At the r2SCAN level, a Ga atom (with a share of the trapped electrons; neighbours O at 1.87, 1.88 and 2.03 Å; H at 1.99 Å; nearest metal Zn at 2.40 Å; 1.72 Å from the defect) at an O vacancy holding one H (charge -1; as H on metal; the missing O was bonded to 2 Ga and 1 Zn; nearest metals Ga at 1.7 Å, Ga at 2.0 Å, Zn at 2.2 Å, Ga at 3.6 Å and Ga at 3.6 Å) in amorphous Ga-Zn-O with Ga:Zn = 1:1 (remark: such values missed their lab check; a learned potential made the glass; metals trap two of the electrons) shows a NQCC C_Q for Ga-71 of 20.6 MHz and an electric-field-gradient (EFG) asymmetry η of 0.77. At the LAK on r2SCAN geometries level, a Ga atom (bonded to 4 O; 3.66 Å from the defect) at an O vacancy (charge +2; the missing O was bonded to 1 In and 2 Ga; nearest metals Ga at 2.1 Å, Ga at 2.2 Å, In at 2.3 Å, Ga at 3.2 Å and In at 3.5 Å) in amorphous In-Ga oxide (In:Ga = 2:1) (remark: such values missed their lab check; a learned potential made the glass) shows a NQCC C_Q for Ga-71 of -21.8 MHz. At the r2SCAN with semicore states level, a Ga atom (bonded to 4 O at 1.83 to 1.87 Å) (the lower in coupling of 2 such) in amorphous In-Ga-O with In:Ga = 1:2 (pristine structure from quench run 7) (remark: such values missed their lab check; a learned potential made the glass) shows a NQCC C_Q for Ga-71 of 11.4 MHz. At the LAK on r2SCAN geometries level, a Ga atom (bonded to 5 O at 1.88 to 2.15 Å) in amorphous indium gallium zinc oxide with an atomic ratio of In:Ga:Zn = 1:4:1 (pristine structure from quench run 7) (remark: such values missed their lab check; a learned potential made the glass; the sign means little, as η is near 1) shows a NQCC C_Q for Ga-71 of -19.1 MHz.